DFT results

With r²SCAN+rVV10, we obtain for intermetallic Mg2Sn2Bi (space group P21/m, no. 11) a volume-specific absorption cross-section σ_abs/V of a small sphere in H₂O (400–700 nm) of 19 μm²/μm³ and a volume-specific absorption cross-section σ_abs/V of a small sphere in H₂O (700–1350 nm) of 1.2 μm²/μm³. With r²SCAN, we obtain for MgPd4Au3 (space group I4/mmm) a volume-specific absorption cross-section σ_abs/V of a small sphere in H₂O (400–700 nm) of 20 μm²/μm³ and a volume-specific absorption cross-section σ_abs/V of a small sphere in H₂O (700–1350 nm) of 5.0 μm²/μm³. Calculations on calcium platinum gold germanide (Ca2PtAu3Ge4) (space group P-4m2, no. 115) with r²SCAN yield a volume-specific absorption cross-section σ_abs/V of a small sphere in H₂O (400–700 nm) of 26 μm²/μm³ and a volume-specific absorption cross-section σ_abs/V of a small sphere in H₂O (700–1350 nm) of 5.1 μm²/μm³. With r²SCAN, we obtain for tantalum gallium silicide (Ta5Ga2Si) (space group I4/mcm, no. 140) a volume-specific absorption cross-section σ_abs/V of a small sphere in H₂O (400–700 nm) of 13 μm²/μm³ and a volume-specific absorption cross-section σ_abs/V of a small sphere in H₂O (700–1350 nm) of 4.6 μm²/μm³. With r²SCAN, we obtain for intermetallic Ca2Cu2Ga (space group Immm, no. 71) a volume-specific absorption cross-section σ_abs/V of a small sphere in H₂O (400–700 nm) of 34 μm²/μm³ and a volume-specific absorption cross-section σ_abs/V of a small sphere in H₂O (700–1350 nm) of 5.0 μm²/μm³. Calculations on intermetallic Ba2SrAu2 (space group P4/mbm, no. 127) with r²SCAN yield a volume-specific absorption cross-section σ_abs/V of a small sphere in H₂O (400–700 nm) of 56 μm²/μm³ and a volume-specific absorption cross-section σ_abs/V of a small sphere in H₂O (700–1350 nm) of 6.2 μm²/μm³. Calculations on SrMg3Pd2 (space group P6/mmm) with r²SCAN yield a volume-specific absorption cross-section σ_abs/V of a small sphere in H₂O (400–700 nm) of 41 μm²/μm³ and a volume-specific absorption cross-section σ_abs/V of a small sphere in H₂O (700–1350 nm) of 2.6 μm²/μm³. With r²SCAN, we obtain for niobium technetium silicide (NbTcSi) (space group P-62m, no. 189) a volume-specific absorption cross-section σ_abs/V of a small sphere in H₂O (400–700 nm) of 7.2 μm²/μm³ and a volume-specific absorption cross-section σ_abs/V of a small sphere in H₂O (700–1350 nm) of 4.0 μm²/μm³. With r²SCAN, we obtain for AuSb2As (space group R-3m, no. 166) a volume-specific absorption cross-section σ_abs/V of a small sphere in H₂O (400–700 nm) of 4.6 μm²/μm³ and a volume-specific absorption cross-section σ_abs/V of a small sphere in H₂O (700–1350 nm) of 0.98 μm²/μm³. With r²SCAN, we obtain for Hf6AuSn (space group Pm-3) a volume-specific absorption cross-section σ_abs/V of a small sphere in H₂O (400–700 nm) of 17 μm²/μm³ and a volume-specific absorption cross-section σ_abs/V of a small sphere in H₂O (700–1350 nm) of 3.2 μm²/μm³. With r²SCAN, we obtain for intermetallic ZnGa4Sn (space group C2/m, no. 12) a volume-specific absorption cross-section σ_abs/V of a small sphere in H₂O (400–700 nm) of 5.0 μm²/μm³ and a volume-specific absorption cross-section σ_abs/V of a small sphere in H₂O (700–1350 nm) of 1.4 μm²/μm³. Calculations on intermetallic Co4Ir (space group I4/m, no. 87) with r²SCAN yield a volume-specific absorption cross-section σ_abs/V of a small sphere in H₂O (400–700 nm) of 12 μm²/μm³ and a volume-specific absorption cross-section σ_abs/V of a small sphere in H₂O (700–1350 nm) of 3.9 μm²/μm³.